Simulation summary

CsRb$_{2}$Bi$_{2}$Cl$_{9}$ (#164) by r²SCAN+rVV10 → hole effective mass in the ab plane 2.8 m_0, m$_{h}$* along c 0.57 m_0
divanadium trioxide (V$_{2}$O$_{3}$) (#2) by r²SCAN+U → m$_{h}$* (8° from b) 12 m_0
YMoO4 (C2/c) by r²SCAN+U → m$_{h}$* (4° from a*) 6.8 m_0, hole effective mass along b 19 m_0, effective mass of holes at 4° to the c-axis 22 m_0
Sr$_{4}$BiSbBr$_{2}$ (#10) by r²SCAN+rVV10 → hole effective mass along b 0.68 m_0, effective mass of holes at 9° to the c-axis 1.6 m_0, m$_{h}$* (9° from a*) 2.7 m_0
Na$_{2}$TlAlO$_{4}$ (#82) by DFT (r2SCAN) → hole effective mass in the ab plane 3.2 m_0, m$_{h}$* along c 3.8 m_0
CaMg$_{2}$P$_{2}$ (#164) by DFT (r2SCAN) → hole effective mass in the ab plane 1.2 m_0, m$_{h}$* along c 0.25 m_0
MgCdS$_{2}$ (#8) by DFT (r2SCAN) → hole effective mass along b 0.49 m_0, m* of holes at 22° from the normal to (001) 1.7 m_0, hole eff. mass (22° from a) 4.7 m_0
SrGa$_{3}$Al$_{9}$O$_{19}$ (#194) by DFT (r2SCAN) → hole effective mass in the ab plane 2.1 m_0
MgHg2F6 (P42/mnm) by DFT (r2SCAN) → hole effective mass in the ab plane 2.5 m_0, m$_{h}$* along c 4.9 m_0
LaAtCl2 (P21/m) by r²SCAN+rVV10 → m$_{h}$* along a 0.64 m_0, hole effective mass along b 2.3 m_0
CsBeF$_{3}$ (#62) by DFT (r2SCAN) → hole effective mass along b 5.2 m_0, m$_{h}$* along a 14 m_0, m$_{h}$* along c 29 m_0
AgIn$_{3}$Se$_{5}$ (#1) by r²SCAN+rVV10 → hole effective mass at 19° from the normal to the ac plane 0.36 m_0, hole eff. mass (9° from a) 0.85 m_0, m* of holes at 17° from the normal to (001) 3.1 m_0
Hg2Mo5O16 (P2/c) by DFT (r2SCAN) → m$_{h}$* (4° from a*) 2.4 m_0, hole effective mass along b 2.8 m_0, effective mass of holes at 4° to the c-axis 10 m_0
C$_{13}$H$_{15}$Cl$_{2}$NO (#4) by r²SCAN+rVV10 → hole effective mass along b 1.3 m_0
RbNbMoO$_{6}$ (#143) by DFT (r2SCAN) → hole effective mass in the ab plane 6.5 m_0, m$_{h}$* along c 10 m_0
KCd(NO$_{2}$)$_{3}$ (#146) by DFT (r2SCAN) → hole effective mass in the ab plane 1.8 m_0, m$_{h}$* along c 1.9 m_0
C$_{12}$H$_{11}$ClN$_{4}$O (#2) by r²SCAN+rVV10 → hole mass along an axis tilted 2° from [110] 4.8 m_0, hole mass along an axis tilted 9° from [1−10] 10 m_0
C$_{6}$H$_{22}$Cl$_{4}$N$_{2}$Sn (#2) by r²SCAN+rVV10 → m$_{h}$* (3° from b) 2.2 m_0, hole mass along an axis tilted 21° from [101] 16 m_0, hole mass along an axis tilted 15° from [10−1] 46 m_0
BaMg$_{2}$MnTe$_{4}$ (#63) by r²SCAN+rVV10 → m$_{h}$* along c 0.41 m_0, m$_{h}$* along a 2.0 m_0, hole effective mass along b 3.3 m_0
CsMnTiBr6 (C2) by r²SCAN+U+rVV10 → m$_{h}$* along a 2.4 m_0, m$_{h}$* along c 48 m_0
NpCoCaO6 (P-31c, #163) by r²SCAN+U → hole effective mass in the ab plane 3.1 m_0, m$_{h}$* along c 2.9 m_0
Sr$_{2}$PuO$_{4}$ (#55) by DFT (r2SCAN) → hole effective mass along b 8.3 m_0, m$_{h}$* along a 44 m_0
Tl3K2RbBr6 (C2/m, #12) by r²SCAN+rVV10 → hole mass along an axis tilted 24° from [10−1] 1.9 m_0, hole effective mass along b 3.3 m_0, hole mass along an axis tilted 18° from [101] 4.7 m_0
RaNiF$_{4}$ (#36) by r²SCAN+U → m$_{h}$* along c 8.0 m_0
CsAgH2 (I-42d) by DFT (r2SCAN) → hole effective mass in the ab plane 2.2 m_0, m$_{h}$* along c 1.5 m_0
Ag2HgGeSe2S2 (C2) by r²SCAN+rVV10 → m* of holes at 25° from the normal to (001) 0.95 m_0, hole effective mass along b 1.1 m_0, hole mass along an axis tilted 7° from [10−1] 1.6 m_0
sodium bis(oxalate)borate (NaBC$_{4}$O$_{8}$) (#63) by DFT (r2SCAN) → m$_{h}$* along c 6.7 m_0, m$_{h}$* along a 16 m_0, hole effective mass along b 18 m_0
C$_{22}$H$_{18}$ (#2) by r²SCAN+rVV10 → effective mass of holes at 4° to the c-axis 3.6 m_0, hole eff. mass (18° from a) 7.8 m_0
wurtzite lanthanum mononitride by DFT (r2SCAN) → hole effective mass in the ab plane 1.7 m_0, m$_{h}$* along c 1.2 m_0
Ga$_{2}$(HPO$_{3}$)$_{3}$·4H$_{2}$O (#4) by DFT (r2SCAN) → hole effective mass along b 23 m_0, m$_{h}$* along [101] 24 m_0
Cs3BaCa2H9 (P-3m1) by DFT (r2SCAN) → hole effective mass in the ab plane 1.4 m_0, m$_{h}$* along c 2.2 m_0
Rb$_{3}$Nd$_{2}$YO$_{6}$ (#12) by DFT (r2SCAN) → hole eff. mass (16° from a) 2.5 m_0, hole effective mass along b 4.0 m_0, m* of holes at 16° from the normal to (001) 6.0 m_0